Calculated properties

compound, space group, case, method, surface energy σ [J m-2]
triclinic Ag2Mo2O7, -, (01-1) slab, DFT-r2SCAN, 0.38
ZrTa2Al4, I4/mmm, (112) surface, DFT-r2SCAN, 2.19
Li5GaGe2O8, "P21, No. 4", (021) slab, DFT-r2SCAN, 0.91
AgSn2Se3 (silver tin selenide), "Immm, No. 71", (103) slab, r²SCAN+rVV10, 0.43
Co2PdNb4S12, C2/m, "(20-1) surface, no spin", r²SCAN+rVV10, 0.19
GdInBr6, C2, (111) surface, r²SCAN+rVV10, 0.24
Y8As3S4, C2/m, (001) surface, DFT-r2SCAN, 0.71
Li-Cu compound Li3Cu8, "P-1, No. 2", (12-1) slab, DFT-r2SCAN, 1.19